Computed values

| crystal | space group | method | quadrupole coupling size (N) [MHz] | highest NQR line (N) [MHz] |
|---|---|---|---|---|
| Cu(NO3)2 | P-1, #2 | r²SCAN+U+rVV10 | 0.527 | 0.496 |